Relaxed structures from a DFT study of an N vacancy near the interface of Si3N4 on GaN(1-100)

They can include metastable forms and reference structures, such as a clean host or a free molecule. Learned potentials proposed many of the starting structures, and made any amorphous part.

A periodic cell (Ga80H18N149Si50, charge +3), relaxed in r2SCAN:
297
Lattice="12.7344 0 0 0 10.3688 0 -0.7444 -0.0573 24.4299" pbc="T T T"
Ga 7.803 2.585 0.441
Ga 4.745 2.393 0.5
N 1.216 4.493 0.517
N 4.533 4.389 0.579
N 7.662 4.613 0.64
N 10.912 9.712 0.604
Ga 1.465 2.397 0.659
Ga 10.937 2.492 0.689
N 10.819 4.503 0.672
N 1.554 9.576 0.687
Ga 1.364 7.642 0.839
Ga 10.896 7.722 0.834
N 4.767 9.651 0.761
Ga 4.508 7.707 0.857
Ga 7.716 7.725 0.909
N 7.807 9.656 0.944
Ga 12.587 10.309 1.534
N 3.117 1.904 1.57
N 12.568 1.903 1.592
N 6.292 1.96 1.594
N 9.329 1.953 1.578
Ga 2.933 5.113 1.572
Ga 9.398 0.003 1.714
Ga 6.118 5.122 1.704
Ga 9.26 5.157 1.71
Ga 12.432 5.158 1.657
Ga 3.103 10.318 1.681
Ga 6.252 0.019 1.784
N 2.934 7.039 1.786
N 6.089 7.06 1.757
N 9.322 7.093 1.772
N 12.477 7.096 1.756
N 2.958 4.488 3.409
N 12.558 9.702 3.403
Ga 3.038 2.542 3.452
Ga 12.555 2.536 3.47
Ga 6.207 2.558 3.474
Ga 9.343 2.556 3.477
N 6.142 4.501 3.502
N 9.318 4.503 3.503
N 12.51 4.493 3.456
N 3.024 9.682 3.486
N 9.39 9.709 3.517
Ga 2.962 7.718 3.584
Ga 6.135 7.737 3.582
Ga 9.343 7.749 3.589
Ga 12.518 7.743 3.569
N 6.188 9.698 3.562
N 1.427 1.918 4.373
N 4.61 1.925 4.404
N 7.778 1.925 4.425
N 10.957 1.926 4.389
Ga 1.38 5.138 4.402
Ga 4.542 5.145 4.425
Ga 10.927 5.145 4.438
Ga 1.407 10.333 4.388
Ga 10.989 10.342 4.417
Ga 7.736 5.157 4.458
N 1.367 7.091 4.47
N 4.552 7.094 4.484
N 7.738 7.107 4.469
N 10.931 7.098 4.476
Ga 4.589 10.342 4.46
Ga 7.792 10.343 4.459
Ga 1.413 2.558 6.249
N 1.399 4.51 6.24
N 1.402 9.701 6.226
N 10.977 9.7 6.247
Ga 4.593 2.571 6.271
Ga 7.772 2.57 6.284
Ga 10.958 2.557 6.265
N 4.567 4.52 6.259
N 7.747 4.52 6.278
N 10.934 4.509 6.267
Ga 1.383 7.742 6.301
Ga 10.933 7.741 6.312
Ga 4.567 7.752 6.316
Ga 7.746 7.751 6.312
N 4.575 9.708 6.275
N 7.78 9.704 6.268
Ga 6.181 -0.009 7.17
N -0.175 1.922 7.188
N 2.996 1.937 7.195
N 6.18 1.947 7.212
N 9.371 1.929 7.199
Ga -0.195 5.142 7.186
Ga 2.983 5.16 7.203
Ga 6.158 5.168 7.215
Ga 9.338 5.152 7.215
N -0.207 7.096 7.206
N 2.974 7.114 7.216
N 6.156 7.12 7.229
N 9.333 7.104 7.218
Ga -0.172 10.336 7.186
Ga 2.978 10.35 7.186
Ga 9.379 10.342 7.171
Ga 3.004 2.595 9.047
N -0.186 4.499 9.022
Ga -0.216 7.738 9.035
Ga 2.98 7.77 9.046
N -0.16 9.694 9.023
N 2.988 9.726 9.02
N 6.183 9.741 8.98
N 9.369 9.699 8.986
Ga -0.167 2.548 9.05
Ga 6.187 2.61 9.068
Ga 9.374 2.57 9.054
N 3.005 4.544 9.051
N 9.322 4.519 9.057
N 6.168 4.554 9.057
Ga 9.309 7.744 9.058
Ga 6.154 7.786 9.066
Ga 4.601 0.049 9.882
Ga 7.782 0.005 9.884
Ga 10.942 5.119 9.937
N 1.379 7.108 9.948
N 10.915 7.069 9.929
Ga 10.96 10.306 9.915
N 1.431 1.925 10.012
N 10.977 1.895 9.984
N 4.584 2.01 10.011
N 7.792 1.971 10.007
Ga 1.399 5.147 9.959
Ga 4.597 5.201 10.012
Ga 7.734 5.183 10.031
N 7.717 7.133 10.026
N 4.558 7.152 9.994
Ga 1.417 10.339 9.992
Ga 10.862 7.677 11.744
Ga 1.335 7.758 11.749
N 10.97 9.618 11.709
N 7.786 9.734 11.665
N 4.659 9.81 11.662
Ga 11.008 2.497 11.827
N 10.935 4.436 11.755
N 1.424 4.486 11.79
Ga 4.519 7.854 11.803
Ga 1.473 2.542 11.853
Ga 7.816 2.641 11.853
Ga 4.604 2.704 11.861
N 7.69 4.589 11.91
N 4.628 4.654 11.887
Ga 7.654 7.808 11.873
N 1.448 9.722 11.861
Ga 6.263 0.085 12.601
N -0.267 6.978 12.627
Ga 9.38 10.186 12.649
N 6.208 2.009 12.667
Ga -0.206 4.981 12.711
N 9.277 7.018 12.744
Ga 3.168 -0.001 12.751
N 9.453 1.79 12.831
N -0.101 1.873 12.836
Ga 9.366 5.036 12.755
Ga 2.959 5.203 12.765
N 2.876 7.144 12.761
Ga -0.205 10.257 12.773
N 3.07 1.962 12.955
Ga 6.134 5.364 13.029
N 6.031 7.422 12.958
H 6.198 2.211 13.67
H 11.842 9.975 14.143
N 3.855 9.246 14.172
Si -0.271 7.469 14.277
Si 2.67 8.068 14.266
N 8.988 9.3 14.274
N 9.408 4.016 14.386
N -0.229 4.078 14.405
N 3.144 4.377 14.424
Si 9.286 7.636 14.4
Si 5.469 8.64 14.425
Si 9.538 2.325 14.501
Si -0.017 2.417 14.52
N 6.414 10.027 14.455
Si 2.97 2.673 14.612
N 1.032 8.593 14.566
N 10.889 7.512 14.903
H 11.246 0.721 15.049
N 6.007 5.061 14.98
Si 7.918 10.157 15.29
N 11.244 1.708 15.392
N 1.501 2.025 15.367
Si 4.47 4.469 15.51
N 0.329 6.445 15.493
N 8.407 6.473 15.503
N 8.501 1.442 15.56
N 4.321 2.683 15.763
Si -0.312 4.959 15.842
N 2.81 7.387 15.826
N 5.572 7.642 15.803
Si 9.206 4.866 15.851
H 10.938 7.29 15.889
Si 6.726 6.356 16.038
Si 1.192 7.748 16.147
H 7.258 3.839 16.175
N 10.818 4.978 16.523
H 8.169 8.367 16.63
Si 4.186 7.172 16.724
N 8.097 3.844 16.765
N 7.966 9.347 16.794
N 4.229 5.42 16.968
Si 1.631 1.553 17.065
H 1.62 4.888 17.115
Si 8.399 2.177 17.173
N 0.671 4.529 17.187
Si 11.182 1.345 17.319
N 2.139 10.317 17.316
Si 4.43 2.235 17.406
N 0.498 8.384 17.547
N 10.666 10.024 17.509
N 0.071 1.885 17.879
N 6.572 6.293 17.921
N 4.812 0.615 17.978
N 9.968 2.376 17.993
N 2.816 2.418 18.056
Si 10.979 5.434 18.146
Si 11.65 8.697 18.148
N 7.656 1.042 18.188
N 5.55 3.329 18.218
Si 5.327 5.118 18.244
N 3.878 8.057 18.19
Si 3.561 9.801 18.229
Si 8.899 9.799 18.218
N 11.039 7.118 18.404
Si 0.327 3.561 18.524
Si 1.162 9.579 18.601
N 8.595 8.068 18.822
Si 6.281 0.367 18.904
H 2.181 6.245 18.871
N 9.423 5.184 18.977
Si 6.993 7.617 19.145
N 11.631 4.158 19.21
Si 9.991 3.554 19.312
N 6.179 9.109 19.331
Si 3.356 6.939 19.427
Si 9.607 6.882 19.374
N -0.348 9.528 19.524
H 9.301 10.264 19.599
N 1.531 3.892 19.742
N 4.617 5.754 19.727
N 2.508 9.751 19.658
Si 2.792 2.707 19.76
Si 5.801 2.786 19.853
H 7.458 4.45 19.853
H 12.08 1.698 20.234
H 5.646 9.064 20.194
N 6.056 1.206 20.462
N 4.275 3.183 20.502
N 6.954 3.865 20.523
N 9.508 2.892 20.898
N 6.956 7.285 20.901
N 2.225 1.638 21
H 11.152 6.673 21.004
N 10.184 6.993 20.96
N 2.841 7.55 20.975
Si 4.595 4.734 21.102
N 12.031 1.454 21.231
H 6.933 6.312 21.169
Si 2.335 9.154 21.237
Si 12.082 9.879 21.154
Si 1.482 4.56 21.275
H 3.023 1.339 21.564
H 11.192 4.654 21.697
Si 8 3.289 21.794
N 3.06 4.992 21.919
N 0.755 9.396 21.91
Si 0.911 1.885 22.023
Si 10.677 2.403 22.032
N 0.756 5.934 22.135
Si 5.989 1.07 22.23
Si 2.381 6.626 22.307
Si 9.913 7.949 22.302
N 10.925 9.387 22.266
N 0.815 3.492 22.359
Si 6.996 8.289 22.376
N 11.138 4.236 22.639
N 5.849 9.653 22.614
N 5.416 4.878 22.652
N 8.571 9.031 22.685
N 8.346 4.697 22.765
N 2.885 9.556 22.829
N 7.201 2.152 22.858
N 4.583 1.363 23.308
Si 0.111 4.71 23.259
Si 9.841 10.177 23.337
N 10.137 1.537 23.366
N 0.893 1.226 23.544
Si 3.952 5.159 23.506
Si 9.835 5.154 23.501
Si 6.882 5.355 23.468
Si 1.272 9.952 23.469
Si 4.347 10.041 23.5
N 10.18 6.81 23.575
N 6.84 7.05 23.578
N 3.345 6.737 23.688
H 0.469 7.201 23.801
H 7.003 9.867 24.391

A periodic cell (Ga80H18N149Si50, charge +3), relaxed in r2SCAN:
297
Lattice="12.7344 0 0 0 10.3688 0 -0.7444 -0.0573 24.4299" pbc="T T T"
H 7.771 9.949 0.015
Ga 4.743 2.56 0.489
Ga 7.804 2.603 0.457
N 1.143 4.5 0.531
N 4.47 4.596 0.49
Ga 1.449 2.398 0.583
N 7.624 4.636 0.637
N 10.977 9.61 0.648
Ga 10.951 2.344 0.663
N 1.599 9.603 0.694
N 10.777 4.36 0.769
Ga 10.912 7.641 0.89
Ga 1.387 7.657 0.887
N 4.842 9.755 0.89
Ga 7.742 7.737 0.962
Ga 4.577 7.812 0.956
N 7.831 9.666 0.994
N 3.111 1.974 1.527
N 9.332 1.903 1.578
N 12.593 1.854 1.585
N 6.286 2.043 1.618
Ga 2.898 5.152 1.56
Ga 12.633 10.268 1.561
Ga 3.139 0.014 1.703
Ga 9.223 5.127 1.745
Ga 12.414 5.109 1.691
Ga 6.074 5.171 1.683
Ga 9.446 10.331 1.718
N 2.978 7.08 1.8
N 6.125 7.098 1.813
N 9.327 7.062 1.828
N 12.499 7.056 1.794
Ga 6.318 0.1 1.87
Ga 3.032 2.568 3.434
N 2.952 4.511 3.402
N 12.581 9.681 3.429
Ga 9.355 2.535 3.472
Ga 12.561 2.516 3.461
Ga 6.213 2.598 3.494
N 6.128 4.535 3.496
N 9.303 4.481 3.534
N 12.505 4.469 3.492
N 3.039 9.709 3.499
N 9.412 9.694 3.538
Ga 2.974 7.739 3.6
Ga 9.354 7.737 3.626
Ga 12.524 7.725 3.594
Ga 6.158 7.76 3.627
N 6.217 9.719 3.619
N 1.435 1.918 4.372
N 4.605 1.945 4.399
N 7.786 1.927 4.433
N 10.967 1.908 4.393
Ga 1.378 5.135 4.41
Ga 4.535 5.164 4.425
Ga 1.421 10.334 4.4
Ga 11.008 10.326 4.428
Ga 4.602 -0.007 4.476
Ga 10.92 5.123 4.455
Ga 7.726 5.157 4.468
N 1.383 7.088 4.48
N 4.561 7.111 4.502
N 7.75 7.104 4.503
N 10.941 7.076 4.501
Ga 7.823 10.347 4.487
Ga 1.415 2.552 6.247
N 1.399 4.503 6.249
N 1.408 9.693 6.234
Ga 10.964 2.542 6.267
Ga 4.592 2.573 6.268
Ga 7.782 2.564 6.288
N 4.566 4.522 6.26
N 7.744 4.511 6.287
N 10.933 4.492 6.284
Ga 1.387 7.735 6.307
Ga 7.755 7.745 6.333
Ga 10.938 7.726 6.327
Ga 4.572 7.754 6.329
N 4.581 9.71 6.287
N 7.796 9.697 6.29
N 10.987 9.684 6.259
Ga 6.191 -0.014 7.17
N -0.17 1.909 7.194
N 2.998 1.932 7.193
N 6.184 1.941 7.208
N 9.379 1.916 7.206
Ga -0.196 5.127 7.194
Ga 9.337 5.136 7.224
Ga 2.982 5.153 7.205
Ga 6.159 5.161 7.216
N -0.202 7.08 7.212
N 2.976 7.105 7.216
N 6.161 7.112 7.237
N 9.339 7.087 7.231
Ga -0.164 10.324 7.192
Ga 2.979 10.346 7.185
Ga 9.394 10.33 7.18
Ga 3.003 2.585 9.04
N -0.19 4.48 9.034
Ga -0.222 7.719 9.034
Ga 2.974 7.757 9.036
N -0.158 9.676 9.027
N 2.982 9.713 9.014
N 6.19 9.727 8.979
N 9.379 9.676 8.989
Ga -0.168 2.531 9.056
Ga 6.196 2.595 9.061
Ga 9.381 2.551 9.059
N 3.002 4.532 9.055
N 6.175 4.536 9.056
N 9.321 4.497 9.067
Ga 9.311 7.722 9.064
Ga 6.163 7.772 9.066
Ga 4.596 0.036 9.854
Ga 7.793 -0.018 9.874
N 10.911 7.041 9.93
N 1.374 7.088 9.934
Ga 10.964 10.285 9.915
N 1.435 1.911 10.015
N 7.799 1.947 10.013
N 10.978 1.872 9.998
N 4.587 1.994 9.993
Ga 1.395 5.129 9.964
Ga 10.937 5.092 9.95
Ga 4.604 5.185 9.996
Ga 7.738 5.158 10.038
N 4.559 7.133 9.967
N 7.721 7.107 10.035
Ga 1.418 10.326 9.988
N 7.796 9.695 11.649
N 4.642 9.787 11.627
Ga 10.843 7.643 11.741
Ga 1.313 7.743 11.723
N 10.972 9.584 11.702
Ga 11.007 2.464 11.845
Ga 4.612 2.693 11.831
N 10.927 4.401 11.771
N 1.417 4.468 11.805
Ga 4.508 7.832 11.757
Ga 1.474 2.524 11.855
Ga 7.825 2.612 11.859
N 4.643 4.639 11.867
N 7.695 4.558 11.92
Ga 7.666 7.77 11.88
N 1.446 9.706 11.856
Ga 6.248 0.065 12.518
N 6.208 1.985 12.642
N -0.289 6.963 12.605
Ga 9.388 10.139 12.637
Ga 3.168 -0.015 12.736
Ga -0.215 4.961 12.728
Ga 2.974 5.197 12.734
N 2.869 7.127 12.693
N -0.097 1.841 12.841
Ga 9.364 4.978 12.79
N 9.282 6.962 12.777
Ga -0.207 10.233 12.759
N 9.462 1.726 12.867
N 3.093 1.953 12.937
N 6.014 7.391 12.93
Ga 6.141 5.327 13.036
H 6.18 2.156 13.649
N 3.845 9.205 14.135
H 11.868 9.921 14.133
Si -0.29 7.461 14.249
Si 2.668 8.027 14.201
Si 5.454 8.583 14.331
N 8.986 9.238 14.253
N 9.346 3.907 14.414
N -0.349 4.033 14.405
N 3.224 4.394 14.389
Si 9.293 7.575 14.444
N 6.368 10.001 14.351
Si -0.025 2.4 14.519
Si 9.541 2.225 14.551
Si 3.021 2.705 14.57
N 1.046 8.528 14.567
N 10.901 7.544 14.944
N 6.055 5.048 15.006
H 11.328 0.638 15.152
Si 7.85 10.065 15.177
N 1.527 2.191 15.311
N 0.32 6.341 15.358
N 11.324 1.621 15.491
Si 4.508 4.479 15.516
N 8.435 6.38 15.521
N 8.543 1.276 15.626
N 2.849 7.223 15.689
N 5.568 7.618 15.743
N 4.339 2.696 15.781
Si -0.363 4.92 15.843
Si 9.172 4.753 15.878
H 10.975 7.365 15.938
Si 6.764 6.37 16.042
Si 1.246 7.539 16.063
H 7.276 3.628 16.34
N 10.779 4.92 16.523
N 7.628 9.115 16.568
Si 4.183 7.167 16.659
H 6.645 8.904 16.71
N 2.239 0.134 16.886
N 8.163 3.641 16.85
Si 1.742 1.812 16.996
N 4.261 5.429 16.98
H 1.557 5.092 17.154
Si 8.523 1.972 17.258
N 0.619 4.719 17.256
Si 4.456 2.292 17.443
Si 11.493 1.363 17.507
N 0.718 8.142 17.521
H 9.875 9.814 17.535
Si 1.003 9.825 17.842
N 0.257 2.135 17.87
N 6.587 6.332 17.943
Si 8.506 9.535 17.939
N 4.776 0.653 18.024
N 12.006 10.094 18.011
N 10.073 2.184 18.104
N 2.869 2.555 18.086
Si 10.893 5.38 18.141
N 3.843 8.144 18.06
Si 3.435 9.879 18.081
N 7.726 0.756 18.314
N 5.59 3.353 18.259
Si 5.353 5.145 18.259
N 10.903 7.085 18.374
Si 12.065 8.279 18.512
Si 0.359 3.732 18.613
N 9.347 5.129 18.947
Si 6.194 0.365 19.034
H 2.223 6.351 18.953
N 8.47 8.152 18.981
N 11.586 4.198 19.21
N 2.046 9.882 19.236
Si 6.859 7.601 19.279
Si 10.01 3.493 19.374
Si 9.491 6.844 19.36
Si 3.442 7.051 19.378
N 6.04 9.098 19.395
N 4.665 5.854 19.716
Si 2.735 2.847 19.805
N 1.531 4.095 19.821
Si 5.745 2.87 19.927
H 7.477 4.435 19.86
N -0.013 8.201 20.118
H 5.358 9.016 20.144
H 11.973 1.104 20.493
N 5.993 1.271 20.512
N 4.226 3.302 20.528
N 6.962 3.877 20.542
Si 1.556 8.846 20.451
N 2.993 7.923 20.785
N 2.137 1.671 20.904
N 9.462 2.86 20.93
N 9.814 6.722 21.028
N 6.838 7.316 21.004
N 12.071 1.88 21.14
Si 4.441 4.867 21.124
Si 1.408 4.904 21.34
H 9.438 5.814 21.287
H 6.497 6.418 21.307
H 2.869 1.133 21.358
Si 7.982 3.284 21.801
H 11.107 4.546 21.802
Si -0.317 7.773 21.792
Si 0.865 2.071 21.94
N 2.972 5.254 21.904
Si 10.686 2.321 22.016
N 0.163 6.032 22.025
N 1.081 8.719 22.249
Si 6.005 1.13 22.289
N 0.94 3.681 22.435
Si 9.765 7.69 22.404
Si 7.006 8.355 22.443
Si 2.839 8.107 22.466
N 11.139 8.732 22.479
N 5.342 5.041 22.625
N 11.046 4.082 22.724
N 8.658 9.006 22.661
N 5.895 9.738 22.721
N 8.298 4.675 22.786
N 7.243 2.164 22.889
N 2.989 9.722 22.987
N 10.244 1.306 23.312
Si -0.039 4.734 23.271
Si 10.075 9.932 23.33
N 0.861 1.232 23.412
N 4.654 1.49 23.385
Si 3.824 5.459 23.395
Si 6.831 5.394 23.464
Si 1.341 9.998 23.485
Si 9.761 4.967 23.625
N 3.529 7.12 23.635
N 6.885 7.096 23.623
N 10.043 6.609 23.695
Si 4.436 10.196 23.656
H 0.535 6.999 23.928

A periodic cell (Ga80H18N149Si50, net moment 1 μB), relaxed in r2SCAN:
297
Lattice="12.7344 0 0 0 10.3688 0 -0.7444 -0.0573 24.4299" pbc="T T T"
H 7.717 9.926 0.009
Ga 4.685 2.377 0.474
Ga 7.779 2.593 0.468
Ga 1.47 2.441 0.614
Ga 10.909 2.512 0.615
N 4.535 4.405 0.573
N 1.258 4.528 0.55
N 7.657 4.611 0.704
N 1.479 9.67 0.717
N 10.847 9.696 0.72
N 10.789 4.52 0.766
Ga 1.315 7.723 0.863
Ga 4.528 7.718 0.882
Ga 10.851 7.736 0.924
N 4.76 9.67 0.881
Ga 7.701 7.724 0.965
N 7.783 9.661 0.993
Ga 2.915 5.129 1.536
Ga 12.547 10.352 1.538
N 3.093 1.925 1.611
N 12.548 1.94 1.565
N 6.256 1.98 1.602
N 9.312 1.975 1.609
Ga 6.079 5.12 1.703
Ga 12.441 5.156 1.655
Ga 3.066 10.34 1.696
Ga 6.234 0.049 1.817
Ga 9.362 0.033 1.765
Ga 9.243 5.162 1.759
N 2.912 7.07 1.765
N 6.085 7.058 1.824
N 12.455 7.102 1.803
N 9.282 7.096 1.866
Ga 3.019 2.567 3.446
Ga 12.534 2.553 3.438
N 2.949 4.518 3.416
N 12.53 9.724 3.431
Ga 6.181 2.574 3.469
Ga 9.326 2.572 3.479
N 6.122 4.512 3.526
N 12.499 4.507 3.481
N 2.994 9.694 3.513
N 9.296 4.514 3.562
Ga 2.943 7.73 3.567
Ga 6.12 7.753 3.611
Ga 9.313 7.765 3.643
Ga 12.496 7.762 3.588
N 6.175 9.713 3.608
N 9.358 9.725 3.574
Ga 10.972 -0.01 4.431
N 1.403 1.937 4.377
N 4.588 1.938 4.418
N 7.753 1.941 4.44
N 10.944 1.942 4.398
Ga 1.368 5.152 4.396
Ga 4.521 5.159 4.423
Ga 10.916 5.157 4.447
Ga 1.382 10.351 4.39
Ga 7.766 -0.007 4.489
Ga 7.709 5.168 4.474
N 1.354 7.106 4.483
N 4.525 7.108 4.503
N 7.711 7.116 4.523
N 10.915 7.111 4.514
Ga 4.562 10.355 4.463
Ga 1.393 2.57 6.236
N 1.383 4.523 6.249
N 1.381 9.712 6.238
Ga 4.576 2.582 6.264
Ga 7.75 2.581 6.284
Ga 10.943 2.569 6.259
N 4.55 4.532 6.269
N 7.725 4.528 6.302
N 10.92 4.519 6.287
Ga 1.367 7.754 6.301
Ga 4.545 7.762 6.321
Ga 7.724 7.761 6.34
Ga 10.917 7.752 6.331
N 4.554 9.717 6.288
N 7.758 9.714 6.301
N 10.96 9.71 6.269
Ga 2.956 -0.01 7.182
Ga 6.156 -0.001 7.176
Ga 9.362 -0.017 7.177
N -0.191 1.932 7.189
N 2.979 1.946 7.188
N 9.354 1.938 7.198
N 6.158 1.954 7.218
Ga -0.209 5.151 7.191
Ga 2.966 5.168 7.202
Ga 6.136 5.174 7.223
Ga 9.321 5.158 7.221
N -0.22 7.105 7.22
N 2.953 7.121 7.226
N 6.131 7.126 7.25
N 9.316 7.11 7.24
Ga -0.187 10.346 7.191
Ga -0.182 2.553 9.045
Ga 2.992 2.599 9.03
Ga 9.355 2.571 9.048
N -0.2 4.504 9.029
Ga -0.234 7.742 9.043
Ga 2.959 7.771 9.047
N -0.172 9.698 9.029
N 2.969 9.726 9.016
N 6.16 9.739 8.987
N 9.352 9.697 8.987
Ga 6.171 2.61 9.067
N 2.992 4.548 9.051
N 9.304 4.519 9.062
N 6.151 4.552 9.063
Ga 9.294 7.744 9.072
Ga 6.138 7.785 9.078
Ga 4.574 0.048 9.876
Ga 7.765 0.001 9.876
Ga 10.922 5.116 9.944
N 10.899 7.068 9.94
Ga 10.944 10.31 9.905
N 1.428 1.926 9.986
N 10.958 1.896 9.966
N 4.564 2.007 10.006
N 7.771 1.965 9.998
Ga 1.387 5.151 9.96
Ga 4.583 5.195 10.014
Ga 7.719 5.175 10.039
N 1.359 7.109 9.95
N 4.539 7.145 9.989
N 7.703 7.125 10.039
Ga 1.407 10.34 9.993
N 7.768 9.707 11.645
N 4.626 9.794 11.648
N 10.954 9.611 11.686
Ga 1.475 2.545 11.824
Ga 10.989 2.486 11.816
N 10.917 4.429 11.751
N 1.419 4.491 11.786
Ga 10.841 7.67 11.761
Ga 1.31 7.753 11.754
Ga 4.495 7.838 11.792
Ga 7.812 2.622 11.856
Ga 4.585 2.694 11.86
N 4.621 4.641 11.883
N 7.674 4.574 11.905
Ga 7.659 7.784 11.895
N 1.446 9.709 11.856
Ga 6.234 0.07 12.549
N 6.189 1.992 12.647
N -0.293 6.997 12.641
Ga 9.37 10.178 12.616
N -0.082 1.867 12.734
Ga -0.221 4.992 12.708
N 2.86 7.125 12.727
Ga -0.219 10.265 12.735
Ga 3.15 -0.021 12.769
N 9.398 1.77 12.783
Ga 9.348 4.994 12.784
Ga 2.956 5.191 12.768
N 9.277 6.977 12.776
N 6.012 7.392 12.945
N 3.06 1.946 12.954
Ga 6.136 5.325 13.041
H 6.176 2.174 13.653
H 11.985 9.888 14.12
N 3.853 9.188 14.159
N 8.989 9.252 14.217
N -0.292 4.054 14.342
Si -0.288 7.468 14.308
Si 2.676 8.008 14.259
Si -0.083 2.393 14.438
N 9.333 3.929 14.373
N 3.188 4.363 14.417
Si 5.465 8.576 14.373
N 6.38 9.994 14.377
Si 9.598 2.235 14.498
Si 9.287 7.589 14.453
Si 2.954 2.672 14.615
N 1.069 8.487 14.654
N 6.037 5.024 14.99
N 10.889 7.548 14.976
N 11.186 1.785 15.109
Si 7.887 10.09 15.184
N 1.444 2.129 15.342
H 11.19 0.82 15.428
N 0.295 6.313 15.404
Si 4.502 4.431 15.522
N 8.43 6.37 15.511
N 8.572 1.294 15.608
N 2.883 7.167 15.722
N 4.32 2.652 15.773
Si -0.351 4.85 15.831
N 5.589 7.6 15.78
Si 9.194 4.737 15.857
H 10.946 7.277 15.95
Si 6.768 6.323 16.054
Si 1.274 7.449 16.126
H 7.304 3.61 16.354
N 10.795 4.896 16.516
N 7.715 9.1 16.553
Si 4.21 7.117 16.714
H 6.747 8.825 16.691
N 8.197 3.647 16.846
N 2.314 0.082 16.883
N 4.295 5.372 16.989
Si 1.682 1.733 17.058
H 1.607 4.909 17.071
N 0.667 4.545 17.195
Si 8.607 1.98 17.259
Si 4.471 2.224 17.439
N 0.81 8 17.631
H 9.935 9.811 17.595
N 12.106 9.998 17.599
Si 1.088 9.711 17.788
N 4.83 0.589 18.023
N 6.598 6.269 17.952
Si 8.555 9.517 17.954
N 0.267 2.033 18.111
N 10.096 2.259 18.141
N 2.887 2.48 18.077
Si 10.92 5.373 18.133
N 3.872 8.079 18.122
Si 3.486 9.819 18.109
N 5.641 3.285 18.228
N 7.772 0.725 18.307
Si 11.507 1.137 18.302
Si 5.361 5.081 18.289
N 10.955 7.074 18.32
Si 12.029 8.358 18.394
Si 0.418 3.712 18.664
H 2.324 6.182 18.699
Si 6.25 0.289 19.034
N 9.398 5.165 18.998
N 8.501 8.11 18.957
N 11.646 4.228 19.244
N 2.105 9.799 19.237
Si 6.906 7.528 19.278
Si 10.036 3.544 19.421
Si 3.356 6.93 19.394
Si 9.585 6.878 19.398
N 6.088 9.02 19.402
H 10.985 0.507 19.536
Si 2.774 2.829 19.793
N 1.675 4.178 19.773
N 4.654 5.768 19.757
Si 5.829 2.756 19.894
H 7.529 4.362 19.875
N -0.303 8.76 20.011
H 5.39 8.947 20.138
H 2.108 0.767 20.437
N 6.065 1.167 20.514
N 4.317 3.166 20.475
Si 1.414 8.849 20.485
N 6.993 3.82 20.556
N 1.996 1.708 20.795
N 2.639 7.65 20.806
N 9.525 2.927 20.985
N 10.038 6.961 21.011
N 6.894 7.212 20.992
Si 4.636 4.698 21.145
H 10.791 6.302 21.203
H 6.928 6.243 21.27
Si 11.998 9.837 21.346
N 11.992 1.262 21.405
Si 1.629 4.785 21.382
Si 10.337 1.586 21.717
Si 8.007 3.273 21.881
H 11.22 4.23 21.902
N 0.815 9.541 21.938
Si 0.782 1.962 21.963
N 3.189 4.855 21.988
Si 5.884 1.014 22.299
N 0.754 3.627 22.253
N 1.021 6.139 22.338
Si 9.834 7.907 22.384
Si 6.937 8.257 22.442
Si 2.452 7.36 22.54
N 10.939 9.232 22.518
N 5.501 4.836 22.675
N 8.5 9.027 22.682
N 5.752 9.578 22.658
N 11.249 4.611 22.837
N 7.092 2.138 22.901
N 8.365 4.657 22.854
N 2.755 9.068 23.186
N 4.449 1.23 23.333
Si 0.166 4.861 23.261
N 9.94 1.438 23.399
Si 9.752 10.098 23.438
N 1.121 1.326 23.519
Si 3.979 5.165 23.457
Si 6.904 5.338 23.524
Si 4.216 9.894 23.547
Si 1.321 10.007 23.481
Si 9.852 5.179 23.579
N 3.592 6.779 23.669
N 9.97 6.852 23.702
N 6.836 7.032 23.652
H 0.294 7.31 23.845
